[r2SCAN] HfTi₂TaNbC₄N (Imm2): formation energy = -1.1 eV per atom
[a learned potential, on a structure that the potential relaxed and DFT didn't] Ti2Ir2Au2Al (I4/mmm): volume by a learned potential, on a structure that it relaxed and DFT didn't = 15.11 Å³ per atom, formation energy by a learned potential, on a structure that it relaxed and DFT didn't = -0.699 eV per atom, energy above rivals by a learned potential, on a structure that it relaxed and DFT didn't = 68 meV per atom
[LDA] Hf₂Cd₂N (P3̄m1): theoretical band gap = 0.0 eV
[r2SCAN+rVV10] CaYSi2Te6 (R3): volume = 32 Å³ per atom
[PBEsol] Ni₆SnTe₂ (I4mm): net magnetic moment = 0.0 μB per atom
[r2SCAN] CaNdAlO₄ (I4mm): formation energy = -3.5 eV per atom
[r2SCAN] Sr₂YCu₃O₇ (Pmmm): bulk modulus = 140 GPa
[r2SCAN] orthorhombic calcium zirconium trioxide(010) surface (Pnma): surface energy = 1.4 J/m²
[r2SCAN] SrSc6Hf7N14 (R-3), (10-11) surface: surface energy = 1.7 J/m²
[r2SCAN] KC5 (Pmmm): net magnetic moment = 0.0 μB per atom
[r2SCAN] Zr₄Sn₃SiTe₄ (P4̄2m): volume = 24 Å³ per atom
[r2SCAN] Hf₄Ta₃CuC₈ (R3̄m), no spin: formation energy = -0.6 eV per atom